{"formula": "BaC₄N₄PbS₄", "sg": "C2", "xc": "WC", "remark": "doubtful: it includes the strain energy of another functional's geometry", "energy of mixing from PbC2N2S2 and BaC2N2S2 in the C2/c structure [meV/atom]": 6.176}